- Hf4AuZnC2 (P-6m2), (11-20) surface, 8.1 Å film: HSE06 density of states within about 0.2 eV of the Fermi energy 0.410 states/eV per atom
- Pt1 Pu1 (Cmcm): PBEsol density of states within about 0.2 eV of the Fermi energy 3.707 states/eV per atom, mean Fermi speed 0.974 10⁵ m/s, near-E_F spin polarization 87.36 %, max. atomic spin moment m_s 4.809 μ_B
- Nb4NiInC2 (P-6m2): r2SCAN density of states within about 0.2 eV of the Fermi energy 0.478 states/eV per atom
- Hf2MoRu (P4/mmm), (110) surface, 4.6 Å film: r2SCAN density of states within about 0.2 eV of the Fermi energy 1.036 states/eV per atom
- (1 0 0)-oriented Ag2 Ca1 Mg5 surface (Immm), 5.4 Å slab: HSE06 (remark: doubtful) density of states within about 0.2 eV of the Fermi energy 0.385 states/eV per atom
- (0 1 0)-oriented In5 Ta1 Ti6 surface (Cmmm), 13.1 Å slab: PBEsol density of states within about 0.2 eV of the Fermi energy 1.088 states/eV per atom
- (0 1 0)-oriented Al4 Cu1 Pd1 Y2 surface (Amm2), 8.5 Å slab: AM05 density of states within about 0.2 eV of the Fermi energy 0.596 states/eV per atom
- (0 1 0)-oriented Al5 Ga1 Ni6 surface (Cmmm), 6.1 Å slab: HSE06 (remark: doubtful) density of states within about 0.2 eV of the Fermi energy 0.327 states/eV per atom
- Ti3Ni, (001) film, about 8 Å thick: HISS density of states within about 0.2 eV of the Fermi energy 0.831 states/eV per atom
- (1 1 0)-oriented Co1 Hf1 Ru1 Sc1 surface (F-43m), 6.7 Å slab: HISS+SOC (remark: doubtful) density of states within about 0.2 eV of the Fermi energy 0.458 states/eV per atom
- (1 0 0)-oriented Co4 Fe1 Ni8 surface (C2/m), 11.7 Å slab: BEEF-vdW density of states within about 0.2 eV of the Fermi energy 1.190 states/eV per atom, near-E_F spin polarization -77.22 %, max. atomic spin moment m_s 2.721 μ_B
- Ta2Nb7 (C2/m): HISS density of states within about 0.2 eV of the Fermi energy 1.128 states/eV per atom
- Mg3Rh2Zn4 (C2/m), (100) surface, 16.6 Å film: r2SCAN density of states within about 0.2 eV of the Fermi energy 0.322 states/eV per atom
- (10-10)-oriented Al4 Mg1 Sr1 surface (P6/mmm), 12.0 Å slab: HLE17 (remark: doubtful) density of states within about 0.2 eV of the Fermi energy 0.369 states/eV per atom
- (1 0 1)-oriented Cu1 Sb2 U1 surface (P4/nmm), 11.7 Å slab: PBEsol density of states within about 0.2 eV of the Fermi energy 2.000 states/eV per atom, near-E_F spin polarization 82.39 %, max. atomic spin moment m_s 2.213 μ_B
- (1 0 1)-oriented Al3 Mn1 Rh2 surface (P4/mmm), 11.2 Å slab: r2SCAN density of states within about 0.2 eV of the Fermi energy 0.378 states/eV per atom, near-E_F spin polarization -11.33 %, max. atomic spin moment m_s 3.735 μ_B
- Ag2Cu3, (101) film, about 8 Å thick: HSE06 density of states within about 0.2 eV of the Fermi energy 0.270 states/eV per atom
- (11-20)-oriented Mo1 Ta3 W2 surface (P3m1), 6.8 Å slab: PBEsol (remark: doubtful) density of states within about 0.2 eV of the Fermi energy 0.980 states/eV per atom
- (1 0 0)-oriented Ba1 Ca1 Zn1 surface (I4mm), 13.5 Å slab: LDA density of states within about 0.2 eV of the Fermi energy 0.826 states/eV per atom
- Cr3 Si4 (I4/mmm): HSE06 density of states within about 0.2 eV of the Fermi energy 0.229 states/eV per atom
- (1 1 0)-oriented Ag1 Cu9 surface (P4/m), 12.2 Å slab: PBEsol (remark: doubtful) density of states within about 0.2 eV of the Fermi energy 0.301 states/eV per atom
- (0 0 1)-oriented Ba2 Ni1 O4 surface (I4/mmm), 12.9 Å slab: WC density of states within about 0.2 eV of the Fermi energy 1.072 states/eV per atom
- (1 0 0)-oriented Fe1 Pt2 V1 surface (Pmmn), 8.6 Å slab: BEEF-vdW (remark: doubtful) density of states within about 0.2 eV of the Fermi energy 0.743 states/eV per atom, near-E_F spin polarization -49.59 %, max. atomic spin moment m_s 2.877 μ_B
- (11-20)-oriented Ga1 Ru2 Sc4 Zn1 surface (R-3m), 11.4 Å slab: rev-vdW-DF2 density of states within about 0.2 eV of the Fermi energy 0.759 states/eV per atom
- (1 0 0)-oriented Au1 Hf1 Ta1 surface (P4/nmm), 6.9 Å slab: mBEEF density of states within about 0.2 eV of the Fermi energy 1.055 states/eV per atom
- (1 0 1)-oriented Fe1 Hf4 Si1 surface (P4/mcc), 8.2 Å slab: r²SCAN+rVV10 density of states within about 0.2 eV of the Fermi energy 0.965 states/eV per atom
- Au5CuBi4, (110) film, about 12 Å thick, with Sb for the outermost Bi: r2SCAN density of states within about 0.2 eV of the Fermi energy 0.478 states/eV per atom
- PdSn (Pnma), (110) surface, 5.0 Å film: r2SCAN (remark: doubtful) density of states within about 0.2 eV of the Fermi energy 0.313 states/eV per atom
- (11-20)-oriented Hf1 N2 Ti1 surface (R-3m), 7.7 Å slab: r2SCAN density of states within about 0.2 eV of the Fermi energy 0.555 states/eV per atom
- ScPdAg (Cmcm), (001) surface, 10.7 Å film: MS-B86bl density of states within about 0.2 eV of the Fermi energy 0.561 states/eV per atom
- ScZr3Ru4 (R-3m): r²SCAN+SOC density of states within about 0.2 eV of the Fermi energy 0.279 states/eV per atom
- (1 0 0)-oriented Al1 Sc1 Ti1 Zr1 surface (P4/nmm), 6.2 Å slab: r2SCAN density of states within about 0.2 eV of the Fermi energy 1.450 states/eV per atom